B3 AlSb, Ni$_{\mathrm{i}}$; r²SCAN+rVV10; Bader charge of the Ni atom (defect charge +1): -0.36 e; Bader charge of the Ni atom (defect charge 0): -0.54 e; Bader charge of the Ni atom (defect charge -2): -1.59 e
NiCl$_2$(10-14) facet, top Ni atom (originally bonded to 5 Cl) carrying 1 tfac (the surface has 1 Cl fewer; tfac = trifluoroacetylacetonate), 1.44 nm² cell; r²SCAN+rVV10; Bader charge of the Ni atom: 1.21 e; total Bader charge of the ligands: -0.65 e; outward displacement of the Ni atom: 0.31 Å; length of the Ni atom's shortest bond to the surface: 2.38 Å; number of the Ni atom's remaining bonds to the surface: 4
NiF$_2$(110) facet, top Ni atom (originally bonded to 5 F) carrying 2 acac (the surface has 2 F fewer), 1.20 nm² cell; r²SCAN+rVV10 (remark: crowded by its periodic images); Bader charge of the Ni atom: 1.44 e; total Bader charge of the ligands: -1.24 e; outward displacement of the Ni atom: 0.21 Å; length of the Ni atom's shortest bond to the surface: 1.99 Å; number of the Ni atom's remaining bonds to the surface: 4
ScAl$_7$N$_8$ in Cm, Ni$_{\mathrm{i}}$, an ordered alloy; r²SCAN; Bader charge of the Ni atom (defect charge +3): 0.86 e; Bader charge of the Ni atom (defect charge +2): 0.74 e; Bader charge of the Ni atom (defect charge +1): 0.29 e; Bader charge of the Ni atom (defect charge 0): -0.25 e; Bader charge of the Ni atom (defect charge -1): -0.94 e; Bader charge of the Ni atom (defect charge -2): -1.45 e
GaAl$_7$N$_8$ in Cm, Ni$_{\mathrm{Ga}}$, an ordered alloy; r²SCAN; Bader charge of the Ni atom (defect charge +2): 1.20 e; Bader charge of the Ni atom (defect charge +1): 1.20 e; Bader charge of the Ni atom (defect charge 0): 1.19 e; Bader charge of the Ni atom (defect charge -1): 1.01 e; Bader charge of the Ni atom (defect charge -2): 0.55 e
orthorhombic Ta$_3$N$_5$, Ni$_{\mathrm{i}}$; r²SCAN; Bader charge of the Ni atom (defect charge +4): 1.09 e; Bader charge of the Ni atom (defect charge +3): 0.99 e; Bader charge of the Ni atom (defect charge +2): 1.06 e; Bader charge of the Ni atom (defect charge +1): 0.62 e; Bader charge of the Ni atom (defect charge 0): 0.40 e
alpha-Al$_2$O$_3$, Ni$_{\mathrm{i}}$; r²SCAN; Bader charge of the Ni atom (defect charge +4): 1.44 e; Bader charge of the Ni atom (defect charge +3): 1.30 e; Bader charge of the Ni atom (defect charge +2): 1.10 e; Bader charge of the Ni atom (defect charge +1): 0.55 e; Bader charge of the Ni atom (defect charge 0): -0.16 e; Bader charge of the Ni atom (defect charge -2): -1.39 e
3C-SiC, Ni$_{\mathrm{i}}$; r²SCAN; Bader charge of the Ni atom (defect charge +2): 0.33 e; Bader charge of the Ni atom (defect charge +1): 0.11 e; Bader charge of the Ni atom (defect charge 0): -0.05 e
alpha-GeSe in Pnma, Ni on Ge's site; r²SCAN+rVV10; Bader charge of the Ni atom (defect charge 0): 0.62 e; Bader charge of the Ni atom (defect charge -1): 0.38 e; Bader charge of the Ni atom (defect charge -2): 0.05 e
YAl$_3$N$_4$ in Cm, Ni$_{\mathrm{Y}}$, an ordered alloy; r²SCAN; Bader charge of the Ni atom (defect charge +4): 0.81 e; Bader charge of the Ni atom (defect charge +3): 0.79 e; Bader charge of the Ni atom (defect charge +2): 1.13 e; Bader charge of the Ni atom (defect charge +1): 1.12 e; Bader charge of the Ni atom (defect charge 0): 1.13 e; Bader charge of the Ni atom (defect charge -1): 0.97 e
zinc blende ZnSe, Ni$_{\mathrm{i}}$; r²SCAN; Bader charge of the Ni atom (defect charge +2): 0.65 e; Bader charge of the Ni atom (defect charge +1): 0.34 e; Bader charge of the Ni atom (defect charge 0): 0.06 e
zinc blende GaAs, Ni$_{\mathrm{Ga}}$; r²SCAN (remark: this charge state isn't settled); Bader charge of the Ni atom (defect charge 0): 0.38 e
ferroelectric LiTaO$_3$, Ni$_{\mathrm{i}}$; r²SCAN; Bader charge of the Ni atom (defect charge +4): 1.50 e; Bader charge of the Ni atom (defect charge +3): 1.37 e; Bader charge of the Ni atom (defect charge +2): 1.22 e; Bader charge of the Ni atom (defect charge 0): 0.32 e
hexagonal La$_2$O$_3$ in P-3m1, Ni$_{\mathrm{La}}$; r²SCAN (remark: this charge state isn't settled); Bader charge of the Ni atom (defect charge +2): 1.37 e
ZrO$_2$ in P4$_2$/nmc, Ni$_{\mathrm{Zr}}$; r²SCAN; Bader charge of the Ni atom (defect charge +6): 1.65 e; Bader charge of the Ni atom (defect charge +5): 1.63 e; Bader charge of the Ni atom (defect charge +4): 1.63 e; Bader charge of the Ni atom (defect charge -1): 1.57 e; Bader charge of the Ni atom (defect charge -2): 1.33 e; Bader charge of the Ni atom (defect charge -3): 0.77 e
m-HfO$_2$, Ni$_{\mathrm{Hf}}$; r²SCAN; Bader charge of the Ni atom (defect charge +2): 1.58 e; Bader charge of the Ni atom (defect charge 0): 1.55 e; Bader charge of the Ni atom (defect charge -1): 1.47 e; Bader charge of the Ni atom (defect charge -2): 1.33 e; Bader charge of the Ni atom (defect charge -3): 0.79 e; Bader charge of the Ni atom (defect charge -4): 0.27 e